DFT results

ordered Ta<sub>0.75</sub>Nb<sub>0.25</sub>Co<sub>2</sub>Ga [Pm-3m, cubic]; GGA-PBEsol; average volume per atom 12.7 Å³/atom
CaMgLa<sub>4</sub>Se<sub>3</sub>S<sub>3</sub> [P2/m, monoclinic]; GGA-PBEsol; average volume per atom 24.6 Å³/atom
Sc<sub>2</sub>Ir<sub>6</sub>B [Fm-3m, cubic]; HSE; average volume per atom 14.1 Å³/atom
ordered Mg<sub>0.25</sub>Cd<sub>0.75</sub>S<sub>0.5</sub>Te<sub>0.5</sub> [Cm, monoclinic]; r²SCAN; average volume per atom 29.2 Å³/atom
AuAlSe2 [I-42d]; r²SCAN; average volume per atom 24.2 Å³/atom
Mg2SnSiAs4 [I-4]; HSE; average volume per atom 25.5 Å³/atom
SrYAgSSe<sub>2</sub> [Cmcm, orthorhombic]; PET-OMat-S (machine-learned potential); average volume per atom 24.8 Å³/atom
Sr<sub>4</sub>PbS<sub>5</sub> [I4/mmm, tetragonal]; GGA-PBEsol; average volume per atom 26.4 Å³/atom
ordered ZrTe<sub>2.5</sub>S<sub>0.5</sub> [Pm, monoclinic]; DFT-LDA; average volume per atom 26.3 Å³/atom
CuAgAu<sub>2</sub>Ga<sub>4</sub>O<sub>8</sub> [C2/m, monoclinic]; HSE; average volume per atom 11.8 Å³/atom
CaNi<sub>2</sub>In<sub>2</sub> [P-1, triclinic]; GGA-PBEsol; average volume per atom 19.6 Å³/atom
HfPdAs [P-62m, hexagonal]; GGA-PBEsol; average volume per atom 16.6 Å³/atom